DFT results

Compound & Symmetry & Case & Theory & Remark & Density of states at the Fermi level [states/(eV atom)] \\
\hline
Ti & P63/mmc & freestanding 1.78 nm (10-11) film, 16 atomic planes, both surfaces ending in Ti 0.37 Å above the adjacent plane as cut & RPBE on rescaled r²SCAN geometries & functionals differ widely on its moments & 0.964 \\